PBEsol run on (10-10)-oriented Ti2CO surface in R-3m, 4.3 Å thick finished: mean distance to the nearest neighbour = 1.982 Å, distance between the film's outermost nuclei = 4.336 Å, shortest distance between two atoms = 1.898 Å